{"formula": "Sc₄AsP₂S", "sg": "Cmmm, #65", "xc": "HSE06", "remark": "doubtful: it includes the strain energy of another functional's geometry", "enthalpy of mixing ΔH_mix from the Cmmm end members Sc₄As₃S and Sc₄P₃S [meV per atom]": 8.993}